r2SCAN meta-GGA gives Cu12GaGe3 (Fmm2) (remark: doubtful) a formation energy referenced to the Pmmn phases of Cu₃Ge and Cu₃Ga of 1.313 meV/atom.